Simulation summary

formula	symmetry	theory	remark	magnetic moment per atom [μ_B/atom]
RePt₂	#71	DFT-r2SCAN	-	0.0
NaZr4Se8	R-3m	DFT-r2SCAN	-	0.0
Zn₂Sn₂SbP₃	#5	DFT-r2SCAN	-	0.0
CaCu₆Si₂	#123	DFT-r2SCAN	-	0.0
Fe2GeO4	Pnma	r²SCAN+U	-	0.0
Ag₂SnSe₂S	#36	DFT-r2SCAN	-	0.0
Tm₁₃In₂	#12	DFT-r2SCAN	4f moments left out; the magnetic order is undecided	0.0
Ni₂Pd₁₃	#2	DFT-r2SCAN	-	0.4
monoclinic iron(III) niobate	#13	DFT-HSE06	-	0.0
ScInSe2	R-3m	r²SCAN+rVV10	-	0.0
CaCuAs₂O₇	#14	DFT-PBEsol	-	0.0
NaPb₄Se₅	#71	r²SCAN+rVV10	-	0.0
CsHf₂Sb₃O₁₂	#167	DFT-r2SCAN	-	0.0
YCuIn₂	#139	r²SCAN+rVV10	-	0.0
V₁₂IrGe₃	#47	DFT-r2SCAN	-	0.0
CaRh₆GeAs₃	#187	DFT-r2SCAN	-	0.0